Task: estimate the r2SCAN+rVV10 result for C6H14ClGdN10O7 (No. 2).
Answer: n(O 2p) per atom summed over filled states 4.8, mean energy of the filled oxygen 2p states measured from the valence band edge -3.78 eV, n(N 2p) per atom summed over filled states 3.4, mean energy of the filled nitrogen 2p states measured from the valence band edge -4.76 eV, n(H 1s) per atom summed over filled states 0.5 and mean energy of the filled hydrogen 1s states measured from the valence band edge -6.70 eV

Q: What does r2SCAN meta-GGA give for Rh2GaAl (No. 51)?
A: The n(Al 3p) per atom summed over filled states is 2.0 and the centroid of the occupied Al 3p PDOS (EF = 0) is -4.96 eV.

Q: What does r2SCAN+U give for Rb2NaPuCl6 (No. 14)?
A: The n(Rb 4p) per atom summed over filled states is 6.0, the mean energy of the filled rubidium 4p states measured from the valence band edge is -10.10 eV, the n(Pu 6d) per atom summed over filled states is 1.8, the n(Pu 5f) per atom summed over filled states is 5.2, the mean energy of the filled plutonium 5f states measured from the valence band edge is -0.54 eV and the n(Cl 3p) per atom summed over filled states is 5.6.

Q: What does r2SCAN meta-GGA give for Ba3Al2Ge4 (C2/m)?
A: The n(Ge 4p) per atom summed over filled states is 3.5 and the centroid of the occupied Ge 4p PDOS (EF = 0) is -1.89 eV.

Task: estimate the r2SCAN meta-GGA result for CsZnRuF6 (No. 74).
Answer: n(F 2p) per atom summed over filled states 5.7 and mean energy of the filled fluorine 2p states measured from the valence band edge -5.50 eV

Q: What does r2SCAN meta-GGA give for LaMgNi (P-62m)?
A: The n(La 5d) per atom summed over filled states is 2.7, the centroid of the occupied La 5d PDOS (EF = 0) is -1.82 eV, the n(La 4f) per atom summed over filled states is 0.2, the centroid of the occupied La 4f PDOS (EF = 0) is -1.26 eV, the n(Ni 3d) per atom summed over filled states is 9.0 and the centroid of the occupied Ni 3d PDOS (EF = 0) is -1.66 eV.

Task: estimate the r2SCAN meta-GGA result for Y2CoNi3As4 (No. 115).
Answer: n(As 4s) per atom summed over filled states 1.6, centroid of the occupied As 4s PDOS (EF = 0) -12.16 eV, n(As 4p) per atom summed over filled states 3.8 and centroid of the occupied As 4p PDOS (EF = 0) -4.66 eV

Task: estimate the r2SCAN+rVV10 result for Ba2PdZrSe5 (No. 36).
Answer: n(Ba 5p) per atom summed over filled states 6.0, centroid of the occupied Ba 5p PDOS (EF = 0) -12.57 eV, n(Pd 4d) per atom summed over filled states 9.0, centroid of the occupied Pd 4d PDOS (EF = 0) -2.88 eV, n(Zr 4d) per atom summed over filled states 2.7 and n(Se 4p) per atom summed over filled states 4.9

Task: estimate the r2SCAN meta-GGA result for Hf3TiSb2 (No. 71).
Answer: n(Hf 5d) per atom summed over filled states 3.3, centroid of the occupied Hf 5d PDOS (EF = 0) -2.20 eV, n(Ti 3d) per atom summed over filled states 3.0, centroid of the occupied Ti 3d PDOS (EF = 0) -1.56 eV, n(Sb 5s) per atom summed over filled states 1.4 and centroid of the occupied Sb 5s PDOS (EF = 0) -10.80 eV

Q: What does r2SCAN meta-GGA give for La2YSc (No. 12)?
A: The n(Sc 3d) per atom summed over filled states is 1.6 and the centroid of the occupied Sc 3d PDOS (EF = 0) is -0.79 eV.

Q: What does r2SCAN+rVV10 give for C4H6CuO6 (No. 14)?
A: The n(Cu 3d) per atom summed over filled states is 9.2, the mean energy of the filled copper 3d states measured from the valence band edge is -1.93 eV, the n(H 1s) per atom summed over filled states is 0.5, the mean energy of the filled hydrogen 1s states measured from the valence band edge is -6.01 eV, the n(C 2p) per atom summed over filled states is 2.2 and the mean energy of the filled carbon 2p states measured from the valence band edge is -6.20 eV.

Q: What does r2SCAN meta-GGA give for TaNi9Ge2 (No. 123)?
A: The n(Ta 5d) per atom summed over filled states is 4.1, the centroid of the occupied Ta 5d PDOS (EF = 0) is -4.01 eV, the n(Ni 3d) per atom summed over filled states is 8.9, the centroid of the occupied Ni 3d PDOS (EF = 0) is -2.38 eV, the n(Ge 4s) per atom summed over filled states is 1.5 and the centroid of the occupied Ge 4s PDOS (EF = 0) is -10.11 eV.

Q: What does r2SCAN+rVV10 give for Cu5Ge2Te7 (No. 5)?
A: The n(Cu 3d) per atom summed over filled states is 9.8, the centroid of the occupied Cu 3d PDOS (EF = 0) is -2.58 eV, the n(Ge 4s) per atom summed over filled states is 1.5, the centroid of the occupied Ge 4s PDOS (EF = 0) is -9.43 eV, the n(Ge 4p) per atom summed over filled states is 2.4 and the n(Te 5s) per atom summed over filled states is 1.8.

Task: estimate the r2SCAN meta-GGA result for Pd2Cu6Ge (No. 12).
Answer: n(Pd 4d) per atom summed over filled states 9.4, centroid of the occupied Pd 4d PDOS (EF = 0) -3.07 eV, n(Cu 3d) per atom summed over filled states 9.8, centroid of the occupied Cu 3d PDOS (EF = 0) -2.99 eV, n(Ge 4s) per atom summed over filled states 1.5 and centroid of the occupied Ge 4s PDOS (EF = 0) -9.32 eV

Task: estimate the r2SCAN meta-GGA result for Mn12P5 (No. 87).
Answer: n(Mn 3d) per atom summed over filled states 5.8, centroid of the occupied Mn 3d PDOS (EF = 0) -2.62 eV, n(P 3p) per atom summed over filled states 4.0 and centroid of the occupied P 3p PDOS (EF = 0) -5.40 eV

Task: estimate the r2SCAN+rVV10 result for CeAgIBr4 (No. 12).
Answer: n(Ag 4d) per atom summed over filled states 9.9, mean energy of the filled silver 4d states measured from the valence band edge -2.15 eV, n(Ce 5d) per atom summed over filled states 2.0, n(Ce 4f) per atom summed over filled states 1.0, mean energy of the filled cerium 4f states measured from the valence band edge -0.86 eV and n(I 5p) per atom summed over filled states 5.1

Q: What does r2SCAN+U give for dorallcharite (TlFe3(SO4)2(OH)6)?
A: The n(H 1s) per atom summed over filled states is 0.3, the mean energy of the filled hydrogen 1s states measured from the valence band edge is -6.46 eV, the n(S 3p) per atom summed over filled states is 1.2, the mean energy of the filled sulfur 3p states measured from the valence band edge is -7.04 eV, the n(O 2p) per atom summed over filled states is 5.0 and the mean energy of the filled oxygen 2p states measured from the valence band edge is -3.78 eV.

Task: estimate the r2SCAN meta-GGA result for Mg2In9Ga (No. 123).
Answer: n(Ga 4p) per atom summed over filled states 1.7 and centroid of the occupied Ga 4p PDOS (EF = 0) -3.60 eV

Q: What does r2SCAN meta-GGA give for SrB5O7F3 (No. 36)?
A: The n(B 2p) per atom summed over filled states is 1.0, the mean energy of the filled boron 2p states measured from the valence band edge is -5.04 eV, the n(O 2p) per atom summed over filled states is 4.9, the mean energy of the filled oxygen 2p states measured from the valence band edge is -2.86 eV, the n(F 2p) per atom summed over filled states is 5.6 and the mean energy of the filled fluorine 2p states measured from the valence band edge is -3.39 eV.

Q: What does r2SCAN+U+rVV10 give for Tl3CuMn2Cl8 (P-3m1)?
A: The n(Tl 6s) per atom summed over filled states is 2.0, the mean energy of the filled thallium 6s states measured from the valence band edge is -5.05 eV, the n(Tl 6p) per atom summed over filled states is 0.7, the n(Cu 3d) per atom summed over filled states is 9.9, the mean energy of the filled copper 3d states measured from the valence band edge is -0.58 eV and the n(Mn 3d) per atom summed over filled states is 5.2.

Q: What does r2SCAN meta-GGA give for CrNi9Ge2 (No. 123)?
A: The n(Cr 3d) per atom summed over filled states is 5.1, the centroid of the occupied Cr 3d PDOS (EF = 0) is -2.55 eV, the n(Ni 3d) per atom summed over filled states is 8.9, the centroid of the occupied Ni 3d PDOS (EF = 0) is -2.07 eV, the n(Ge 4s) per atom summed over filled states is 1.5 and the centroid of the occupied Ge 4s PDOS (EF = 0) is -9.92 eV.

Q: What does r2SCAN meta-GGA give for hcp terbium metal?
A: The n(Tb 5d) per atom summed over filled states is 2.1 and the centroid of the occupied Tb 5d PDOS (EF = 0) is -1.07 eV.

Q: What does r2SCAN meta-GGA give for Sc3CoGa3Si2 (No. 189)?
A: The n(Sc 3d) per atom summed over filled states is 1.9, the centroid of the occupied Sc 3d PDOS (EF = 0) is -2.40 eV, the n(Co 3d) per atom summed over filled states is 8.0, the centroid of the occupied Co 3d PDOS (EF = 0) is -1.78 eV, the n(Ga 4s) per atom summed over filled states is 1.1 and the centroid of the occupied Ga 4s PDOS (EF = 0) is -7.44 eV.

Q: What does r2SCAN+rVV10 give for Cs2Ca3Br8 (No. 12)?
A: The n(Cs 5p) per atom summed over filled states is 6.0, the mean energy of the filled cesium 5p states measured from the valence band edge is -6.34 eV, the n(Br 4p) per atom summed over filled states is 5.8 and the mean energy of the filled bromine 4p states measured from the valence band edge is -0.94 eV.